{"compound": "wurtzite-structure AlN containing 37.5 at.% magnesium and 12.5 at.% tungsten relative to total cations", "system": "stress-free, one quasi-random Al24Mg18W6N48 cell", "method": "HSE06", "remark": "the same calculation in r2SCAN+rVV10 missed its lab check", "electromechanical coupling coefficient k_t² [%]": 19.6}
{"compound": "wz-Zn0.67Mg0.33O with a cation-site Ca concentration of 8.33%", "system": "stress-free, one quasi-random Zn28Mg16Ca4O48 cell", "method": "HSE06", "remark": "not checked against measurements", "electromechanical coupling coefficient k_t² [%]": 14.9}
{"compound": "wz-AlN with a cation-site Gd concentration of 8.33%", "system": "(0001) film at +1% biaxial strain, one quasi-random Al44Gd4N48 cell", "method": "r²SCAN", "remark": "the same calculation in r2SCAN+rVV10 missed its lab check", "electromechanical coupling coefficient k_t² [%]": 9.6}
{"compound": "wurtzite AlN alloyed with La at 16.7% of cation sites, where La-containing and La-free basal cation planes alternate", "system": "stress-free, Al40La8N48 cell", "method": "r²SCAN", "remark": "the same calculation in r2SCAN+rVV10 missed its lab check", "electromechanical coupling coefficient k_t² [%]": 3.3}
{"compound": "wurtzite-structure AlN containing 16.7 at.% zinc and 16.7 at.% silicon relative to total cations", "system": "(0001) film at -2% biaxial strain, one quasi-random Al32Zn8Si8N48 cell", "method": "LDA", "remark": "the same calculation in r2SCAN+rVV10 missed its lab check", "electromechanical coupling coefficient k_t² [%]": 2.6}
{"compound": "wz-GaN with a cation-site Sb concentration of 16.7%", "system": "stress-free, one quasi-random Ga40Sb8N48 cell", "method": "r2SCAN+rVV10", "remark": "not checked against measurements; the gap is narrow, which makes responses unsure", "electromechanical coupling coefficient k_t² [%]": 0.1}
{"compound": "wurtzite-structure AlN containing 16.7 at.% magnesium and 16.7 at.% silicon relative to total cations", "system": "(0001) film at 0% biaxial strain, one quasi-random Al32Mg8Si8N48 cell", "method": "r²SCAN", "remark": "the same calculation in r2SCAN+rVV10 missed its lab check", "electromechanical coupling coefficient k_t² [%]": 6.3}
{"compound": "wurtzite GaN with Er on 8.33% of the cation sites", "system": "stress-free, one quasi-random Ga44Er4N48 cell", "method": "PBEsol", "remark": "not checked against measurements", "electromechanical coupling coefficient k_t² [%]": 3.1}
{"compound": "wz-AlN with a cation-site Dy concentration of 4.17%", "system": "stress-free, one quasi-random Al46Dy2N48 cell", "method": "r²SCAN", "remark": "the same calculation in r2SCAN+rVV10 missed its lab check", "electromechanical coupling coefficient k_t² [%]": 7.0}
{"compound": "wurtzite-structure AlN containing 8.33 at.% magnesium and 8.33 at.% silicon relative to total cations", "system": "(0001) film at -3% biaxial strain, one quasi-random Al40Mg4Si4N48 cell", "method": "r²SCAN", "remark": "the same calculation in r2SCAN+rVV10 missed its lab check", "electromechanical coupling coefficient k_t² [%]": 2.5}
{"compound": "wurtzite GaN alloyed with Sc at 16.7% of cation sites, where Sc-containing and Sc-free basal cation planes alternate", "system": "stress-free, Ga40Sc8N48 cell", "method": "LDA", "remark": "not checked against measurements", "electromechanical coupling coefficient k_t² [%]": 3.5}